{"compound": "rearranged form of amorphous Si3N4 with F and NH", "system": "one impact of a neutral 50 eV Ar atom, incident at 30° from the normal, on a line that passes 1.59 Å from H 1.0 Å below the top and 1.66 Å from N 1.8 Å below the top, slab at 0 K, depths below the host's highest atom, negative above it", "method": "r2SCAN molecular dynamics", "remark": "one trajectory, not a mean; a learned potential made the glass", "slab kinetic energy at 27.5 fs [eV]": 6.62, "slab kinetic energy at 28.8 fs [eV]": 8.50, "slab kinetic energy at 101.9 fs [eV]": 10.14, "slab kinetic energy at 247.8 fs [eV]": 7.50, "slab kinetic energy at 369.3 fs [eV]": 4.47, "slab kinetic energy at 531.3 fs [eV]": 2.74}
{"compound": "p(2×2) asymmetric-dimer model of clean Si(100)", "system": "one impact of a neutral 50 eV Kr atom, arriving at 90° to the surface plane, directed at a point 0.1 Å from the highest silicon atom, line of approach 0.10 Å from top Si and 1.82 Å from Si 1.4 Å down from the top, target at 0 K, depths beneath the host's outermost atom, negative toward the vacuum", "method": "r2SCAN molecular dynamics", "remark": "one trajectory, not a mean", "slab kinetic energy at 1.2 fs [eV]": 0.00, "slab kinetic energy at 7.3 fs [eV]": 0.00, "slab kinetic energy at 13.4 fs [eV]": 0.02, "slab kinetic energy at 19.5 fs [eV]": 0.32, "slab kinetic energy at 26.2 fs [eV]": 7.45, "slab kinetic energy at 27.6 fs [eV]": 12.29}
{"compound": "free sheet of graphene", "system": "one impact of a neutral 50 eV Ar atom, incident along the normal, aimed at a point 0.1 Å from the middle of the widest gap between the top atoms, on a line that passes 1.32 Å from C at the top and 1.36 Å from C at the top, slab at 0 K, depths below the host's highest atom, negative above it", "method": "r2SCAN molecular dynamics", "remark": "one trajectory, not a mean", "slab kinetic energy at 41.2 fs [eV]": 20.31, "slab kinetic energy at 81.8 fs [eV]": 18.79, "slab kinetic energy at 115.4 fs [eV]": 20.54, "slab kinetic energy at 137.8 fs [eV]": 27.26, "slab kinetic energy at 158.7 fs [eV]": 25.24, "slab kinetic energy at 178.9 fs [eV]": 18.89}
{"compound": "reconstructed variant of F-bearing amorphous Al2O3", "system": "one impact of a neutral 25 eV Ar atom, normal incidence, aimed at a point 0.1 Å from the middle of the widest gap between the top atoms, trajectory passing 0.39 Å from Al 1.4 Å below the top and 1.55 Å from O 0.9 Å below the top, slab at 0 K, depth measured down from the host's highest atom, negative above it", "method": "r2SCAN molecular dynamics", "remark": "one trajectory, not a mean; a learned potential made the glass", "slab kinetic energy at 1.2 fs [eV]": 0.00, "slab kinetic energy at 7.1 fs [eV]": 0.00, "slab kinetic energy at 13 fs [eV]": 0.01, "slab kinetic energy at 19 fs [eV]": 0.15, "slab kinetic energy at 25.2 fs [eV]": 3.62, "slab kinetic energy at 28.2 fs [eV]": 9.08}
{"compound": "a-SiO2 with an areal Si-CH3 density of 4.1 per nm²", "system": "one impact of a neutral 50 eV Ar atom, impact along the surface normal, b = 0.98 Å relative to H 1.2 Å above the top and b = 1.54 Å relative to H 1.4 Å above the top, slab at 0 K, depths from the host's highest atom, sign negative above it", "method": "r2SCAN molecular dynamics", "remark": "the total energy wasn't well conserved; one trajectory, not a mean; a learned potential made the glass", "slab kinetic energy at 310.5 fs [eV]": 13.62}
{"compound": "fluorinated monoclinic HfO2(-111) with 18.3 × 10¹⁴ F atoms/cm²", "system": "one impact of a neutral 25 eV Ne atom, polar angle 0°, aim 0.1 Å from highest Hf, trajectory clearing F at 1.8 Å above the top by 0.54 Å and Hf at the top by 0.10 Å, T_slab = 0 K, depth origin at the host's highest atom, positive downward", "method": "r2SCAN molecular dynamics", "remark": "one trajectory, not a mean", "slab kinetic energy at 184 fs [eV]": 7.99}
{"compound": "Mo(110) surface with θ_O = 0.5 ML in threefold hollow sites and (2×1) order", "system": "one impact of a neutral 15 eV Ar atom, incident along the normal, on a line that passes 0.97 Å from Mo 0.1 Å below the top and 1.70 Å from Mo at the top, slab at 0 K, depths below the host's highest atom, negative above it", "method": "r2SCAN molecular dynamics", "remark": "one trajectory, not a mean", "slab kinetic energy at 52.7 fs [eV]": 6.46, "slab kinetic energy at 67.5 fs [eV]": 4.75, "slab kinetic energy at 81 fs [eV]": 3.26, "slab kinetic energy at 94.1 fs [eV]": 3.25, "slab kinetic energy at 107 fs [eV]": 3.04, "slab kinetic energy at 119.9 fs [eV]": 2.48}
{"compound": "Si0.5Ge0.5(100)-(2×1):Cl surface with one Cl bonded to each dimer atom", "system": "one impact of a neutral 50 eV Ar atom, impact at θi = 75°, aimed 1.85 Å off Cl lying 1.9 Å above the top and 1.08 Å off Cl lying 2.0 Å above the top, slab held at 0 K, depths counted downward from the highest host atom, negative above it", "method": "r2SCAN molecular dynamics", "remark": "one trajectory, not a mean", "slab kinetic energy at 180.9 fs [eV]": 2.58, "slab kinetic energy at 223.9 fs [eV]": 2.62, "slab kinetic energy at 559.9 fs [eV]": 2.17}
{"compound": "pristine (100) facet of TiN", "system": "one impact of a neutral 15 eV Ar atom, 0° off normal, aimed 0.1 Å from the center of the most open top-layer hollow, initial line of flight 1.40 and 1.58 Å from two top N atoms, T_sub = 0 K, depth w.r.t. the uppermost host atom (+ below, − above)", "method": "r2SCAN molecular dynamics", "remark": "one trajectory, not a mean", "slab kinetic energy at 1.3 fs [eV]": 0.00, "slab kinetic energy at 8.9 fs [eV]": 0.00, "slab kinetic energy at 16.6 fs [eV]": 0.00, "slab kinetic energy at 24.4 fs [eV]": 0.06, "slab kinetic energy at 33.4 fs [eV]": 1.13, "slab kinetic energy at 38.3 fs [eV]": 2.55}
{"compound": "GaN(0001) surface with Cl at three-quarter coverage with respect to the top Ga layer", "system": "one impact of a neutral 15 eV Ar atom, normal incidence, aimed at a point 0.1 Å from the middle of the widest gap between the top atoms, trajectory passing 0.89 Å from Ga 0.1 Å below the top and 0.96 Å from N 0.7 Å below the top, slab at 0 K, depth measured down from the host's highest atom, negative above it", "method": "r2SCAN molecular dynamics", "remark": "one trajectory, not a mean", "slab kinetic energy at 53.5 fs [eV]": 4.09, "slab kinetic energy at 59.1 fs [eV]": 4.87, "slab kinetic energy at 101.2 fs [eV]": 5.02, "slab kinetic energy at 143.3 fs [eV]": 4.59, "slab kinetic energy at 162.9 fs [eV]": 5.29, "slab kinetic energy at 202.2 fs [eV]": 6.31}